Simulation summary

LDA predicts that Y2NiCuC (space group P4/mmm) has an atomic volume of 16.6 Å³/atom.
PBEsol gives Sb4Sc7Zr (space group I-42m) a lowest q = 0 optical phonon frequency ν_opt (minus sign if imaginary) of 86.56 1/cm.
HSE06 gives C3Nb2Ti2 (space group I4/mmm) (cell parameters taken from Ti2W2C3) a calculated band gap of 0.00 eV.
r²SCAN predicts that Sc2HfAlN (space group P4/mmm) (on the lattice of Sc2TiAlN) has a mean nearest-neighbor separation of 2.309 angstrom and an average nearest-neighbor distance at the 2-coordinate Hf site of 2.072 angstrom.
PBEsol gives ordered Hf0.75Ti0.25O2 (space group P-43m) an atomic volume of 10.6 Å³/atom.
r2SCAN+D3(BJ) predicts that Fr2TiCl6 (space group Fm-3m) has an atomic volume of 31.0 Å³/atom.
mTASK predicts that ordered K0.5Na0.5CuSe (space group P-3m1) has a calculated lowest direct band-gap energy E_dir of 1.530 eV.
PET-OMAD-S (machine-learned potential) gives ordered NaBa0.5Sr0.5As (space group P-4m2) (remark: without LO-TO splitting) an ω_max(Γ) of 170 1/cm.